We ran HSE06+D3 on LaAlAs2 [I-42d] and found that its ΔEf is -0.99 eV atom⁻¹.
When Sb2Te2S [#166] is calculated with HSE06+D3, the ΔEf is -0.18 eV atom⁻¹.
When CsLaAu2Bi2 intermetallic [#194] is calculated with r2SCAN, the ΔEf is -0.74 eV atom⁻¹.
We ran r2SCAN on N-wollastonite (YSiO2N) [#15] and found that its ΔEf is -2.88 eV atom⁻¹.
We ran r2SCAN on Fe26Pt3 intermetallic [#166] and found that its ΔEf is -0.10 eV atom⁻¹.
We ran r2SCAN on RbAgHfTe2S [P21/m] and found that its ΔEf is -1.13 eV atom⁻¹.
When Y5PdGe2 [Cmcm] is calculated with r2SCAN, the ΔEf is -0.82 eV atom⁻¹.
We ran r2SCAN+rVV10 on KBaCuTeO6 [Imm2] and found that its ΔEf is -1.58 eV atom⁻¹.
When the cesium lanthanum titanium oxide CsLaTi2O6 [#123] is calculated with r2SCAN, the ΔEf is -3.25 eV atom⁻¹.
When Mg2Pd6B [P-62m] is calculated with r2SCAN, the ΔEf is -0.42 eV atom⁻¹.
When the cesium yttrium fluoride CsY3F10 [#225] is calculated with r2SCAN, the ΔEf is -4.29 eV atom⁻¹.
When MnCdZn14Ge16As24P8 [P1] is calculated with r2SCAN, the ΔEf is -0.23 eV atom⁻¹.